Relaxed structures from a DFT study of Mn on In's site at the In core of the 90° Shockley partial in InP (F-43m)

They can include metastable forms and reference structures, such as a clean host or a free molecule. Learned potentials proposed many of the starting structures, and made any amorphous part.

The defect in the dipole's cell (In287MnP288, charge +1, net moment 5 μB), relaxed in r2SCAN:
576
Lattice="20.4103 -20.5032 0.021 22.9027 20.5032 -0.0398 0 0 16.707" pbc="T T T"
P 21.221 -17.518 0.015
In 23.61 -16.64 0.022
P 16.278 -14.098 0.015
P 23.504 -14.086 0.013
In 18.696 -13.239 0.015
P 11.417 -10.67 0.029
P 18.675 -10.68 0.008
In 21.087 -9.82 0.005
P 28.303 -7.247 -0.001
In 23.545 -6.389 -0.002
In 30.706 -6.421 0.022
In 9.034 -6.269 0.023
P 30.785 -3.855 0.007
P 37.701 -3.931 0.002
P 9.054 -3.663 0.026
In 3.99 -2.972 0.021
In 1.122 0.434 0.019
P 36.875 2.934 -0.002
P 7.89 3.169 -0.007
In 39.29 3.848 -0.021
In 24.464 3.876 -0.016
P 17.38 6.369 -0.003
P 24.591 6.433 -0.007
P 31.875 6.364 0.043
In 19.779 7.243 -0.008
In 34.301 7.249 -0.001
In 27.015 7.288 0.001
P 12.648 9.795 -0.012
P 19.824 9.803 0.002
P 27.073 9.856 -0.002
In 15.043 10.627 0.031
In 22.222 10.681 -0.008
In 29.496 10.732 0.013
P 22.19 13.243 -0.012
P 29.51 13.313 -0.007
In 17.397 14.024 -0.002
In 24.596 14.104 -0.015
P 24.48 16.665 -0.03
In 19.647 17.491 -0.026
P 3.563 -0.43 0.095
In 7.873 0.678 0.091
In 31.856 3.784 0.115
P 15.01 13.175 0.088
In 33.19 -3.084 0.291
P 33.936 -0.613 0.907
P 36.009 -0.629 1.748
P 12.795 -3.792 2.012
P 30.045 -0.49 2.003
P 15.645 -0.422 1.991
P 22.919 -0.423 2.048
In 18.09 0.417 2.035
In 40.855 0.446 2.047
In 25.364 0.454 1.986
Mn 11.363 0.622 1.976
In 9.059 7.317 2.045
P 17.625 -17.51 2.096
In 20.032 -16.646 2.104
P 19.91 -14.094 2.1
P 27.066 -13.993 2.09
In 15.027 -13.276 2.105
In 22.312 -13.232 2.102
P 15.038 -10.699 2.101
P 22.284 -10.677 2.091
P 29.445 -10.65 2.08
In 31.86 -9.886 2.088
In 10.211 -9.763 2.119
In 17.463 -9.832 2.099
In 24.679 -9.805 2.093
P 17.523 -7.265 2.097
P 24.721 -7.252 2.084
P 31.849 -7.35 2.091
P 10.24 -7.172 2.114
In 12.694 -6.354 2.058
In 19.947 -6.406 2.089
In 27.12 -6.408 2.084
P 27.228 -3.851 2.072
P 5.282 -3.787 2.109
P 20.099 -3.846 2.086
In 36.521 -3.141 2.105
In 15.271 -2.962 2.061
In 22.521 -2.966 2.072
In 29.625 -3.031 2.092
In 7.722 -2.906 2.127
P 4.383 2.995 2.091
P 11.321 3.021 2.088
P 18.434 2.963 2.064
P 25.686 3.001 2.057
In 35.539 3.718 2.085
In 20.843 3.844 2.064
In 28.145 3.832 2.07
In 13.706 3.87 2.075
In 6.711 3.983 2.108
P 35.502 6.315 2.074
P 13.807 6.417 2.077
P 20.976 6.402 2.078
P 28.231 6.4 2.082
In 16.211 7.233 2.086
In 30.666 7.245 2.133
In 23.381 7.281 2.079
P 16.234 9.783 2.111
P 23.435 9.842 2.081
P 30.703 9.829 2.1
In 18.625 10.648 2.09
In 25.849 10.708 2.082
P 18.589 13.204 2.094
P 25.835 13.274 2.074
In 20.975 14.08 2.077
In 28.255 14.146 2.079
P 20.85 16.638 2.061
In 23.239 17.508 2.056
P 22.854 20.055 2.057
In 34.231 -6.536 2.223
In 4.795 0.457 2.167
P 7.324 -0.347 2.3
P 33.026 2.888 2.252
P 34.171 -3.998 2.412
In 32.349 0.42 2.651
P 12.237 -0.443 3.947
In 28.82 0.435 4.035
In 37.091 0.426 3.998
In 11.637 -2.918 4.135
P 26.432 -0.429 4.121
P 39.575 -0.44 4.066
In 21.707 0.44 4.135
P 14.889 2.969 4.136
P 22.042 2.987 4.145
In 39.288 3.833 4.138
In 24.468 3.858 4.143
P 10.237 6.539 4.147
P 24.464 16.655 4.145
In 19.648 17.524 4.137
P 21.224 -17.519 4.192
In 23.614 -16.647 4.209
P 16.274 -14.112 4.187
P 23.5 -14.096 4.192
In 18.693 -13.251 4.187
In 25.883 -13.213 4.203
P 11.418 -10.681 4.199
P 18.678 -10.692 4.181
P 25.848 -10.669 4.185
In 13.839 -9.793 4.186
In 21.089 -9.829 4.18
In 28.247 -9.85 4.175
P 21.144 -7.271 4.171
P 28.25 -7.311 4.174
P 13.878 -7.214 4.177
In 30.665 -6.583 4.186
In 16.319 -6.373 4.179
In 23.545 -6.394 4.17
In 9.034 -6.248 4.208
P 30.645 -4.06 4.164
P 37.713 -3.905 4.205
P 16.44 -3.805 4.183
P 23.687 -3.839 4.159
P 9.068 -3.638 4.221
In 3.97 -2.991 4.19
In 18.899 -2.97 4.167
In 26.09 -2.976 4.156
P 3.564 -0.445 4.196
P 19.249 -0.424 4.156
In 1.147 0.437 4.159
In 14.622 0.411 4.17
P 29.342 2.954 4.18
P 36.847 2.968 4.154
P 7.85 3.15 4.183
In 17.282 3.83 4.159
In 10.23 4.015 4.161
P 17.389 6.387 4.176
P 24.594 6.42 4.159
P 31.869 6.354 4.245
In 19.786 7.249 4.168
In 34.302 7.234 4.168
In 12.65 7.293 4.163
In 27.017 7.282 4.165
P 12.643 9.832 4.17
P 19.825 9.805 4.175
P 27.073 9.852 4.166
In 15.053 10.614 4.207
In 22.221 10.679 4.17
In 29.496 10.732 4.181
P 22.185 13.238 4.164
P 29.512 13.315 4.167
In 17.401 14.042 4.187
In 24.589 14.097 4.16
In 31.839 3.775 4.334
P 15.033 13.153 4.263
In 32.931 -3.118 4.491
In 8.386 0.656 4.472
P 32.25 -0.629 5.128
In 10.862 0.607 5.772
P 30.169 -0.622 5.946
P 36.127 -0.503 6.142
P 20.109 -3.845 6.24
In 29.586 -3.117 6.237
In 22.527 -2.965 6.245
P 22.904 -0.422 6.219
In 40.833 0.429 6.156
In 25.321 0.468 6.225
P 18.462 2.973 6.244
P 25.662 3.011 6.242
P 11.41 3.073 6.2
In 20.867 3.843 6.239
In 13.803 3.879 6.24
In 28.107 3.858 6.239
P 13.826 6.429 6.24
In 9.047 7.316 6.249
In 23.39 7.27 6.248
P 25.808 13.244 6.249
In 20.982 14.096 6.25
P 20.85 16.656 6.229
In 23.24 17.523 6.232
P 22.872 20.074 6.208
P 17.6 -17.524 6.27
In 20.015 -16.663 6.28
P 19.9 -14.107 6.278
P 27.068 -14.041 6.297
In 15.069 -13.236 6.278
In 22.303 -13.245 6.282
P 15.057 -10.672 6.268
P 22.277 -10.688 6.272
P 29.443 -10.648 6.271
In 31.855 -9.87 6.286
In 10.214 -9.776 6.288
In 17.48 -9.82 6.265
In 24.67 -9.812 6.272
P 17.537 -7.261 6.251
P 24.708 -7.26 6.263
P 31.849 -7.33 6.297
P 10.233 -7.188 6.29
In 19.957 -6.402 6.255
In 27.109 -6.433 6.265
In 12.678 -6.325 6.279
P 27.192 -3.881 6.257
P 5.212 -3.845 6.279
P 12.75 -3.744 6.296
In 36.515 -3.05 6.278
In 7.619 -2.923 6.286
In 15.247 -2.922 6.29
P 6.993 -0.431 6.349
In 4.628 0.437 6.329
In 18.084 0.429 6.279
P 4.367 2.99 6.281
In 35.632 3.841 6.283
In 6.729 3.916 6.299
P 20.985 6.403 6.253
P 28.218 6.418 6.261
P 35.55 6.401 6.259
In 16.224 7.252 6.269
In 30.651 7.265 6.309
P 16.242 9.8 6.296
P 23.429 9.83 6.256
P 30.696 9.839 6.275
In 18.636 10.651 6.264
In 25.841 10.683 6.255
P 18.602 13.203 6.266
In 28.222 14.103 6.25
In 34.242 -6.526 6.366
P 15.622 -0.379 6.368
P 33.21 2.941 6.434
P 34.197 -3.982 6.486
In 33.845 0.466 6.825
P 10.543 -0.455 8.091
P 26.618 -0.415 8.243
In 29.111 0.444 8.186
In 37.367 0.401 8.175
P 21.143 -7.26 8.347
P 13.903 -7.247 8.338
In 16.341 -6.407 8.342
In 23.546 -6.382 8.349
P 16.492 -3.853 8.325
P 23.697 -3.822 8.336
In 18.933 -2.987 8.335
In 11.282 -2.922 8.279
In 26.102 -2.945 8.337
P 19.349 -0.451 8.307
P 39.758 -0.454 8.29
In 21.751 0.447 8.308
P 7.924 2.987 8.345
P 22.053 2.995 8.332
P 29.373 2.985 8.309
P 14.992 3.109 8.334
In 39.29 3.843 8.333
In 10.277 3.919 8.302
In 17.367 3.905 8.339
In 24.471 3.871 8.334
P 24.587 6.426 8.344
P 10.243 6.463 8.316
In 12.648 7.263 8.328
In 19.826 7.287 8.345
P 12.647 9.803 8.34
In 22.237 10.697 8.345
P 29.444 13.246 8.347
P 22.19 13.255 8.342
In 24.595 14.106 8.338
P 24.467 16.664 8.325
In 19.653 17.493 8.328
P 21.213 -17.522 8.372
In 23.603 -16.649 8.384
P 16.279 -14.104 8.369
P 23.503 -14.092 8.371
In 18.696 -13.244 8.367
In 25.882 -13.185 8.37
P 11.415 -10.673 8.383
P 18.677 -10.684 8.356
P 25.869 -10.637 8.36
In 13.844 -9.816 8.36
In 21.088 -9.82 8.357
In 28.269 -9.793 8.355
P 28.303 -7.242 8.356
In 8.954 -6.372 8.38
In 30.707 -6.421 8.374
P 30.786 -3.855 8.361
P 37.705 -3.927 8.356
P 8.859 -3.814 8.385
In 3.973 -2.976 8.375
In 1.122 0.429 8.377
In 8.165 0.411 8.439
P 36.873 2.932 8.351
P 17.435 6.447 8.354
P 31.872 6.361 8.395
In 34.299 7.246 8.352
In 27.009 7.269 8.354
P 19.841 9.837 8.356
P 27.05 9.83 8.351
In 15.044 10.633 8.384
In 29.47 10.683 8.367
P 15.012 13.181 8.441
In 17.4 14.028 8.351
P 3.553 -0.436 8.456
In 14.521 0.596 8.509
In 31.853 3.782 8.467
In 33.191 -3.084 8.643
P 33.936 -0.613 9.261
In 12.049 0.613 9.82
P 36.01 -0.629 10.101
P 12.768 -3.73 10.289
In 25.376 0.458 10.335
P 27.077 -14.055 10.436
P 15.041 -10.706 10.448
P 22.283 -10.676 10.445
P 29.443 -10.658 10.435
In 31.857 -9.887 10.441
In 17.466 -9.839 10.446
In 24.676 -9.798 10.443
P 31.848 -7.35 10.446
P 17.531 -7.275 10.436
P 24.719 -7.245 10.437
In 19.951 -6.407 10.436
In 27.119 -6.402 10.439
In 12.683 -6.31 10.39
P 20.111 -3.847 10.427
P 27.226 -3.845 10.426
In 22.529 -2.958 10.421
In 29.624 -3.03 10.445
In 15.293 -2.941 10.39
P 15.906 -0.451 10.402
P 30.039 -0.487 10.355
P 22.936 -0.417 10.392
In 18.273 0.426 10.427
In 40.859 0.444 10.407
P 4.388 2.982 10.443
P 18.494 2.983 10.426
P 25.689 3.004 10.414
P 11.416 3.053 10.38
In 35.537 3.716 10.438
In 28.147 3.831 10.426
In 6.749 3.9 10.403
In 20.886 3.859 10.429
In 13.78 3.951 10.397
P 35.5 6.313 10.429
P 20.997 6.415 10.435
P 28.231 6.399 10.437
P 13.835 6.483 10.433
In 9.051 7.308 10.39
In 16.241 7.27 10.442
In 23.397 7.286 10.436
P 23.436 9.845 10.437
In 18.638 10.666 10.447
In 25.847 10.702 10.438
P 18.594 13.219 10.45
P 25.82 13.265 10.431
In 20.981 14.088 10.435
In 28.237 14.128 10.439
P 20.853 16.645 10.42
In 23.242 17.511 10.416
P 22.86 20.058 10.422
P 17.622 -17.513 10.453
In 20.029 -16.648 10.461
P 19.907 -14.095 10.455
In 15.026 -13.282 10.457
In 22.308 -13.232 10.454
In 10.215 -9.767 10.476
P 10.239 -7.179 10.463
P 5.24 -3.812 10.471
In 36.522 -3.142 10.459
In 7.662 -2.912 10.513
In 4.808 0.442 10.521
In 30.667 7.241 10.49
P 16.246 9.814 10.467
P 30.704 9.823 10.455
In 34.231 -6.536 10.577
P 33.022 2.888 10.606
P 7.268 -0.37 10.681
P 34.172 -3.998 10.766
In 32.345 0.419 11.002
P 12.316 -0.407 12.195
In 11.671 -2.88 12.444
P 39.573 -0.44 12.422
In 28.819 0.436 12.392
In 37.089 0.425 12.352
P 21.226 -17.519 12.547
In 23.617 -16.649 12.546
P 16.273 -14.113 12.541
P 23.5 -14.097 12.542
In 18.691 -13.25 12.54
In 25.884 -13.217 12.521
P 18.677 -10.691 12.534
P 25.847 -10.671 12.527
In 28.247 -9.852 12.527
In 13.84 -9.793 12.524
In 21.087 -9.826 12.532
P 21.141 -7.268 12.524
P 28.249 -7.312 12.528
P 13.882 -7.215 12.493
In 30.663 -6.583 12.54
In 16.329 -6.394 12.518
In 23.542 -6.388 12.523
P 30.643 -4.06 12.518
P 16.469 -3.835 12.497
P 23.685 -3.833 12.514
In 18.921 -2.977 12.51
In 26.089 -2.971 12.512
P 26.429 -0.424 12.48
In 1.151 0.436 12.529
In 14.719 0.388 12.47
In 21.787 0.443 12.513
P 14.905 2.966 12.467
P 22.061 2.995 12.519
P 29.342 2.956 12.538
P 36.845 2.968 12.508
P 7.881 3.097 12.514
In 17.291 3.831 12.501
In 39.286 3.832 12.493
In 24.482 3.865 12.508
In 10.25 3.976 12.461
P 17.399 6.389 12.528
P 24.602 6.427 12.52
P 10.247 6.509 12.477
In 34.302 7.234 12.524
In 12.649 7.302 12.517
In 19.795 7.252 12.521
In 27.023 7.288 12.522
P 12.64 9.839 12.528
P 19.829 9.809 12.53
P 27.078 9.857 12.523
In 22.225 10.682 12.526
In 29.502 10.738 12.534
P 22.187 13.24 12.522
P 29.521 13.322 12.52
In 17.401 14.044 12.544
In 24.591 14.098 12.52
P 24.465 16.655 12.51
In 19.648 17.525 12.495
P 11.419 -10.681 12.557
In 9.045 -6.238 12.553
P 37.712 -3.903 12.562
P 9.092 -3.626 12.563
In 3.971 -2.991 12.557
P 3.569 -0.445 12.564
P 19.362 -0.442 12.55
P 31.87 6.355 12.603
In 15.052 10.618 12.564
P 15.032 13.156 12.619
In 31.838 3.775 12.69
In 32.93 -3.119 12.844
In 8.441 0.6 12.805
P 32.249 -0.629 13.481
In 10.957 0.597 14.095
P 30.168 -0.623 14.301
P 36.124 -0.503 14.496
In 40.827 0.431 14.513
P 11.392 3.088 14.533
In 13.782 3.878 14.547
P 17.601 -17.521 14.625
In 20.016 -16.659 14.632
P 19.898 -14.104 14.632
P 27.069 -14.013 14.626
In 15.069 -13.232 14.629
In 22.302 -13.241 14.629
P 15.055 -10.668 14.615
P 22.274 -10.685 14.624
P 29.448 -10.659 14.618
In 31.855 -9.868 14.644
In 10.217 -9.764 14.646
In 17.479 -9.821 14.62
In 24.669 -9.811 14.615
P 17.534 -7.262 14.607
P 24.706 -7.26 14.614
P 10.248 -7.172 14.638
In 19.955 -6.405 14.611
In 27.107 -6.434 14.617
In 12.7 -6.346 14.604
P 27.19 -3.881 14.611
P 5.258 -3.821 14.639
P 12.806 -3.779 14.578
P 20.109 -3.849 14.6
In 29.584 -3.117 14.591
In 15.289 -2.98 14.601
In 22.528 -2.968 14.606
In 36.513 -3.05 14.633
P 22.926 -0.426 14.614
In 18.135 0.421 14.621
In 25.337 0.47 14.6
P 4.379 2.997 14.625
P 18.437 2.968 14.605
P 25.669 3.014 14.607
In 20.851 3.842 14.603
In 35.632 3.842 14.638
In 28.112 3.864 14.6
In 6.723 3.957 14.574
P 13.824 6.426 14.59
P 20.98 6.4 14.611
P 28.222 6.425 14.619
P 35.551 6.402 14.614
In 16.222 7.245 14.617
In 9.063 7.301 14.58
In 23.387 7.273 14.607
P 23.435 9.834 14.612
P 30.701 9.851 14.631
In 18.634 10.646 14.619
In 25.849 10.694 14.612
P 18.601 13.198 14.622
P 25.827 13.257 14.606
In 20.98 14.093 14.607
In 28.244 14.121 14.607
P 20.849 16.654 14.586
In 23.238 17.523 14.592
P 22.864 20.073 14.567
P 31.848 -7.329 14.653
In 34.241 -6.526 14.722
In 7.689 -2.937 14.66
P 7.056 -0.427 14.724
P 15.693 -0.443 14.651
In 4.643 0.444 14.679
In 30.654 7.274 14.667
P 16.241 9.793 14.65
P 34.194 -3.982 14.841
P 33.21 2.941 14.789
In 33.842 0.466 15.178
P 11.767 -0.281 16.465
In 29.116 0.444 16.544
In 37.363 0.403 16.528
In 11.575 -2.838 16.646
P 39.751 -0.456 16.643
P 26.627 -0.42 16.611
In 14.34 0.445 16.635
In 25.878 -13.172 16.708
P 25.868 -10.628 16.705
In 13.848 -9.816 16.712
In 28.273 -9.798 16.702
P 21.139 -7.26 16.706
P 13.904 -7.25 16.689
In 16.341 -6.408 16.702
P 16.485 -3.853 16.693
P 23.695 -3.829 16.696
In 18.927 -2.997 16.693
In 26.1 -2.949 16.694
P 19.313 -0.456 16.693
In 21.726 0.444 16.684
P 14.826 2.977 16.678
P 22.042 2.992 16.69
P 29.377 2.984 16.665
In 17.246 3.809 16.691
In 10.321 3.93 16.666
P 10.242 6.469 16.669
In 12.651 7.256 16.684
